[DFT-r2SCAN] scheelite-type lutetium lithium fluoride: net magnetic moment = 0.00 μB per atom
[r²SCAN+rVV10] α-aluminium trifluoride: net magnetic moment = 0.00 μB per atom